{"compound": "In3Al2Sb5", "space_group": "I-4m2", "system": "(100) surface, 9.0 Å film", "method": "HSE", "electron affinity (EA) [eV]": 3.7}
{"compound": "trigonal KCaSbI6(11-20) slab", "space_group": "P312, No. 149", "system": "7.8-Å-thick slab", "method": "AM05", "electron affinity (EA) [eV]": 3.8}
{"compound": "CdHg4SSe4", "space_group": "I-4m2", "system": "(100) surface, 4.3 Å film", "method": "r²SCAN", "electron affinity (EA) [eV]": 4.2}
{"compound": "tetragonal In4AlAs5(100) slab", "space_group": "I-4, No. 82", "system": "19.0-Å-thick slab", "method": "GGA-PBEsol", "electron affinity (EA) [eV]": 3.9}